When a freestanding 0.44 nm thick membrane with (100) surface orientation, made of cubic OsSi (space group Pm$\bar{3}$m, #221) (conduction along [010] at 300 K, 3 layers of atoms, each face ending in silicon) is calculated with PBEsol + non-self-consistent spin-orbit coupling on rescaled r²SCAN geometries (remark: not checked against measurements), the ballistic-limit G/W (chemical potential shift Δμ = -0.2 eV) is 5.45 G₀/nm, the ballistic-limit G/W (chemical potential shift Δμ = -0.1 eV) is 4.15 G₀/nm, the ballistic-limit G/W (chemical potential shift Δμ = +0.1 eV) is 4.55 G₀/nm and the ballistic-limit G/W (chemical potential shift Δμ = +0.2 eV) is 4.63 G₀/nm.
We ran RPBE on rescaled r²SCAN geometries on a free-standing 0.64 nm thick (111) film of TaN (space group Fm-3m) (5 atomic layers, both faces Ta-terminated, 300 K, current along [10-1]) (remark: not checked against measurements) and found that its G$_{ball}$/W is 6.05 G₀/nm, its area-normalized ballistic conductance is 0.732 ×10¹⁵ S/m², its ballistic conductance per unit area normalised by its bulk value is 0.453 and its conductivity normalised by its bulk value at the same constant τ is 0.202.
We ran DFT (r2SCAN) on a freestanding 0.93 nm thick membrane with (0001) surface orientation, made of hexagonal Ti (space group P6$_{3}$/mmc, #194) (4 atomic layers thick, [1$\bar{1}$00] transport direction, T = 300 K) (remark: not checked against measurements; the relaxation wasn't fully converged; magnetic here, unlike the bulk, perhaps spuriously; functionals differ widely on its moments; very sensitive to the Fermi level) and found that its ballistic-limit G/W (chemical potential shift Δμ = -0.2 eV) is 5.32 G₀/nm, its ballistic-limit G/W (chemical potential shift Δμ = -0.1 eV) is 4.89 G₀/nm, its ballistic-limit G/W (chemical potential shift Δμ = +0.1 eV) is 9.16 G₀/nm and its ballistic-limit G/W (chemical potential shift Δμ = +0.2 eV) is 12.0 G₀/nm.
When a freestanding 2.34 nm thick membrane with (110) surface orientation, made of cubic AuAl$_{2}$ (space group Fm$\bar{3}$m, #225) (11 atomic layers thick, [001] transport direction, T = 300 K) is calculated with RPBE on rescaled r²SCAN geometries (remark: not checked against measurements), the ballistic-limit G/W (chemical potential shift Δμ = -0.2 eV) is 19.4 G₀/nm, the ballistic-limit G/W (chemical potential shift Δμ = -0.1 eV) is 19.0 G₀/nm, the ballistic-limit G/W (chemical potential shift Δμ = +0.1 eV) is 17.2 G₀/nm and the ballistic-limit G/W (chemical potential shift Δμ = +0.2 eV) is 17.4 G₀/nm.
When a free-standing 3.11 nm thick (111) film of Ir (space group Fm-3m) (14 atomic layers, with 7.8 F atoms/nm² adsorbed in an ordered layer on the top face, 300 K, current along [10-1]) is calculated with RPBE on rescaled r²SCAN geometries (remark: not checked against measurements), the G$_{ball}$/W is 59.3 G₀/nm, the area-normalized ballistic conductance is 1.46 ×10¹⁵ S/m², the ballistic conductance per unit area normalised by its bulk value is 0.734, the conductivity normalised by its bulk value at the same constant τ is 0.549 and the ballistic conductance relative to the clean film along the same crystal direction is 0.850.
When a freestanding 2.9 nm thick membrane with (0001) surface orientation, made of hexagonal Re (space group P6$_{3}$/mmc, #194) (13 atomic layers thick, [1$\bar{1}$00] transport direction, T = 300 K) is calculated with PBEsol + non-self-consistent spin-orbit coupling on rescaled r²SCAN geometries (remark: not checked against measurements; a lower magnetic state may have been missed), the ballistic-limit G/W (chemical potential shift Δμ = -0.2 eV) is 43.2 G₀/nm, the ballistic-limit G/W (chemical potential shift Δμ = -0.1 eV) is 41.0 G₀/nm, the ballistic-limit G/W (chemical potential shift Δμ = +0.1 eV) is 36.7 G₀/nm and the ballistic-limit G/W (chemical potential shift Δμ = +0.2 eV) is 35.7 G₀/nm.
We ran RPBE on rescaled r²SCAN geometries on a free-standing 0.8 nm thick (010) film of Ru2Si (space group Pnma) (4 atomic layers, 300 K, current along [100]) (remark: not checked against measurements) and found that its ballistic-limit G/W (chemical potential shift Δμ = -0.2 eV) is 3.27 G₀/nm, its ballistic-limit G/W (chemical potential shift Δμ = -0.1 eV) is 3.58 G₀/nm, its ballistic-limit G/W (chemical potential shift Δμ = +0.1 eV) is 4.27 G₀/nm and its ballistic-limit G/W (chemical potential shift Δμ = +0.2 eV) is 4.66 G₀/nm.
We ran RPBE on rescaled r²SCAN geometries on a free-standing 1.24 nm thick (100) film of CoSi2 (space group Fm-3m) (9 atomic layers, both faces Si-terminated, with 7.1 O atoms/nm² adsorbed in an ordered layer on the top face, 300 K, current along [011]) (remark: not checked against measurements) and found that its ballistic-limit G/W (chemical potential shift Δμ = -0.2 eV) is 9.75 G₀/nm, its ballistic-limit G/W (chemical potential shift Δμ = -0.1 eV) is 9.38 G₀/nm, its ballistic-limit G/W (chemical potential shift Δμ = +0.1 eV) is 8.62 G₀/nm and its ballistic-limit G/W (chemical potential shift Δμ = +0.2 eV) is 8.38 G₀/nm.
We ran RPBE on rescaled r²SCAN geometries on a free-standing 1.05 nm thick (11-20) film of Pd2Al3 (space group P-3m1) (5 atomic layers, 300 K, current along [1-100]) (remark: not checked against measurements) and found that its ballistic-limit G/W (chemical potential shift Δμ = -0.2 eV) is 8.01 G₀/nm, its ballistic-limit G/W (chemical potential shift Δμ = -0.1 eV) is 7.10 G₀/nm, its ballistic-limit G/W (chemical potential shift Δμ = +0.1 eV) is 6.28 G₀/nm and its ballistic-limit G/W (chemical potential shift Δμ = +0.2 eV) is 5.87 G₀/nm.
When a freestanding 0.67 nm thick membrane with (100) surface orientation, made of tetragonal NbP (space group I4$_{1}$md, #109) (slab of 4 atomic layers, ordered F adlayer (2.6 atoms/nm²) on the top surface, 300 K, transport along [001]) is calculated with RPBE on rescaled r²SCAN geometries (remark: not checked against measurements), the ballistic-limit G/W (chemical potential shift Δμ = -0.2 eV) is 1.16 G₀/nm, the ballistic-limit G/W (chemical potential shift Δμ = -0.1 eV) is 1.79 G₀/nm, the ballistic-limit G/W (chemical potential shift Δμ = +0.1 eV) is 2.00 G₀/nm and the ballistic-limit G/W (chemical potential shift Δμ = +0.2 eV) is 1.49 G₀/nm.
We ran DFT (PBEsol) on a free-standing 1.84 nm thick (11-20) film of Co (space group P63/mmc) (15 atomic layers, 300 K, current along [0001]) (remark: not checked against measurements; a lower magnetic state may have been missed) and found that its ballistic-limit G/W (chemical potential shift Δμ = -0.2 eV) is 24.6 G₀/nm, its ballistic-limit G/W (chemical potential shift Δμ = -0.1 eV) is 24.6 G₀/nm, its ballistic-limit G/W (chemical potential shift Δμ = +0.1 eV) is 27.4 G₀/nm and its ballistic-limit G/W (chemical potential shift Δμ = +0.2 eV) is 27.9 G₀/nm.
We ran RPBE on rescaled r²SCAN geometries on a freestanding 0.68 nm thick membrane with (112) surface orientation, made of tetragonal NbAs (space group I4$_{1}$md, #109) (thickness: 6 atomic layers, non-equivalent faces, top termination: Nb, top-side adsorbate: N (ordered, 3.2 atoms/nm²), T = 300 K, J ∥ [11$\bar{1}$]) (remark: not checked against measurements; functionals differ widely on its moments) and found that its G$_{ball}$/W is 2.26 G₀/nm, its area-normalized ballistic conductance is 0.256 ×10¹⁵ S/m², its ballistic conductance per unit area normalised by its bulk value is 8.04 and its conductivity normalised by its bulk value at the same constant τ is 4.36.